- clean Co(0001) surface, surface Co atom (bonded to H and 9 Co; level with the adsorbate-free surface's top heavy atom; one of 2 alike) beside reacted trisilylamine (split into H8NSi3 (on Co) and H (on Co)), at a coverage of 1.19/nm²: RPBE ΔSCF on r2SCAN+rVV10 geometries (remark: its lab check passed, but had no case like this; its calibration, in a metal, may not carry over; other products may be lower; about the mean of a spin-split line) Co 2p3/2 binding energy (referenced to the Fermi level, calibrated to one measured line) 778.14 eV